Calculated properties

Compound; System; Functional; Result
gas-phase reaction Cu(dmap)2 → Cu(dmap) + dmap; dmap: 1-dimethylamino-2-propoxo; PBE0-D3(BJ); "Cu-L bond length in the reactant (L = leaving ligand, bound through O) 1.863 Å; Cu-L bond length in the reactant (L = leaving ligand, bound through N) 2.061 Å; total Wiberg-Mayer bond order to the leaving ligand 0.64; QTAIM charge of the leaving ligand in the reactant -0.55 e; electronic bond dissociation energy without fragment relaxation 418 kJ/mol"
gas-phase reaction Cu(acac)2 → Cu(acac) + acac; acac: acetylacetonato; PBE0-D3(BJ); "Cu-L bond length in the reactant (L = leaving ligand, bound through O) 1.911 Å; total Wiberg-Mayer bond order to the leaving ligand 0.58; QTAIM charge of the leaving ligand in the reactant -0.62 e; electronic bond dissociation energy without fragment relaxation 403 kJ/mol"